Simulation summary

[ωB97M-V/SMD//B3LYP-D4 with no outer waters] aqueous [Si(C6H4NO2)(OH)3] complex, trigonal bipyramidal, singlet, ligand bound by 1 carboxyl O and 1 ring N; ligand, in any protonation state: picolinate: Si partial atomic charge (IAO) = 1.88 e, intrinsic atomic orbital charge on the picolinate ligand = -0.33 e, mean IAO partial charge on the OH ligands = -0.52 e, most positive IAO partial charge among the hydrogen atoms = 0.415 e